At the r²SCAN+rVV10 on r²SCAN geometries level, (111) cleavage through a layer of substitutional Sn on Cu sites in Cu [Fm-3m, No. 225] (tin sheet concentration 6.03/nm², equivalent to 1 in every 3 primitive planar cells, neutral supercell, split at an interlayer distance of 2.06 Å) (remark: not checked against measurements) shows a W_sep(with Sn) − W_sep(pure) per Sn atom for rigid cleavage of -1.27 eV, an ideal cleavage strength (rigid separation, estimated at the opening where the r2SCAN stress peaks) of 15.9 GPa and a relative shift of the maximum traction from the pure-crystal value, estimated at the opening of maximum traction in r2SCAN of -34.0 %.